First-principles data

RPBE ΔSCF on r2SCAN+rVV10 geometries gives a Ge atom (in Cl2Ge; bonded to 2 Cl, and to Ta of the surface) of reacted GeCl4 (split into Cl2Ge (on Ta) and 2 × Cl (on Ta)) on clean (100) facet of the cubic polymorph of TaN (distorted structure) (adsorbed at an areal density of 0.65/nm²) (remark: its lab check passed, but had no case like this; the thin slab distorts; the surface is metastable, as it has a lower form; the slab is probably too thin, so it may be 0.4 eV off; a 3p hole stands in for the 3d one; other products may be lower) a core-level Ge 3d5/2 binding energy (from the Fermi level, calibrated to one measured line) of 29.58 eV. PBEsol ΔSCF on r2SCAN+rVV10 geometries predicts that a surface Ge atom (bonded to 2 Ge, and to O of the adsorbate; 0.8 Å below the adsorbate-free surface's top heavy atom) beside adsorbed atomic O on bare Ge(100), with buckled dimers (p(2×2)) (coverage 0.78 per nm²) (remark: a 3p hole stands in for the 3d one; a bond of the surface opens; less sure, as electrons probably drifted into a level that the hole pulls down) has a core-level Ge 3d5/2 binding energy (from the vacuum level of the adsorbate-free surface, calibrated to one measured line) of 34.42 eV and a core-level Ge 3d5/2 binding-energy shift (relative to the substrate's own line) of 0.60 eV. r2SCAN ΔSCF on r2SCAN+rVV10 geometries predicts that a Ge atom (bonded to 2 Si of the surface) of reacted GeCl4 (split into Ge (on Si) and 4 × Cl (on Ti)) on bare C54-TiSi2(001) (coverage 0.64 per nm²) (remark: its lab check passed, but had no case like this; the thin slab distorts; the surface is metastable, as it has a lower form; a 3p hole stands in for the 3d one; other products may be lower) has a core-level Ge 3d5/2 binding energy (from the Fermi level, calibrated to one measured line) of 28.98 eV. PBEsol ΔSCF on r2SCAN+rVV10 geometries gives a surface Ge atom (bonded to H and 3 Si; 2.0 Å below the adsorbate-free surface's top heavy atom) beside reacted trisilylamine (split into ClH8NSi3 (with Cl from the slab, with no bond to the surface) and H (on Ge)) on Si0.5Ge0.5(100)-(2×1) slab whose dimer atoms each carry one Cl (adsorbed at an areal density of 0.82/nm²) (remark: its lab check passed, but had no case like this; one random arrangement of the alloy; a 3p hole stands in for the 3d one; other products may be lower) a core-level Ge 3d5/2 binding energy (from the vacuum level of the adsorbate-free surface, calibrated to one measured line) of 35.06 eV and a core-level Ge 3d5/2 binding-energy shift (relative to the substrate's own line) of 0.10 eV.